Calculated properties

According to r²SCAN+U, FePaOsO6 (C2/c) has an energy above hull of 156 meV/atom, a density of 8.49 g/cm³ and a formation energy with spin-orbit coupling of -2.253 eV/atom.